bare (111)-oriented rhodium surface, ordered monolayer of the carboxylic acid C8H8O2 (R-COOH → RCOO* + ½ H2, R = benzyl), packing density 4.02 molecules/nm², 2 per supercell by rev-vdW-DF2 (remark: this kind of calculation missed its lab check) -> height of the monolayer's topmost atom above that of the uncoated surface, excluding hydrogen atoms 6.7 Å
clean NiAl(110) surface, ordered monolayer of the thiol C11H25NS (R-SH → RS* + ½ H2, R = 11-aminoundecyl), packing density 4.33 molecules/nm², 1 per supercell by rev-vdW-DF2 (remark: this kind of calculation missed its lab check) -> height of the monolayer's topmost atom above that of the uncoated surface, excluding hydrogen atoms 13.7 Å
bare (110)-oriented tungsten surface, ordered monolayer of the carboxylic acid C7H5F9O2 (R-COOH → RCOO* + ½ H2, R = 1H,1H,2H,2H-perfluorohexyl), packing density 3.54 molecules/nm², 1 per supercell by rev-vdW-DF2 (remark: this kind of calculation missed its lab check; a carboxylate has bent over, and binds through its carbon too) -> height of the monolayer's topmost atom above that of the uncoated surface, excluding hydrogen atoms 9.3 Å